Calculations on interstitial fluorine in amorphous indium gallium oxide (In:Ga = 1:2) (site average) with HSE06 (relaxed in HSE06) (remark: a learned potential made the glass; not checked against measurements; a lower hop is often missed; one hop doesn't show how mobile it is) yield a lowest single-hop barrier (charge -1, F moves to another place) of 1.08 eV.
Calculations on O-site F in amorphous In-Ga mixed oxide ([In]:[Ga] = 2:1) (mean over 5 sites with 2 In + 1 Ga around the defect's anion) with HSE06 (remark: a learned potential made the glass; not checked against measurements; a lower hop is often missed; one hop doesn't show how mobile it is; the sites that gave a value needn't be typical) yield a lowest single-hop barrier (charge +1, F moves to another place) of 1.94 eV.
With HSE06, we obtain for interstitial fluorine in amorphous gallium zinc oxide (Ga:Zn = 1:1) (mean over 3 sites with 2 Zn around the defect's anion) (remark: a learned potential made the glass; not checked against measurements; a lower hop is often missed; one hop doesn't show how mobile it is) a lowest single-hop barrier (charge -1, F moves to another place) of 1.19 eV.
With r²SCAN, we obtain for interstitial hydrogen in amorphous indium germanium oxide (In:Ge = 5:1) (site average) (remark: a learned potential made the glass; not checked against measurements) a lowest single-hop barrier (charge +1, the proton moves to another O) of 0.65 eV.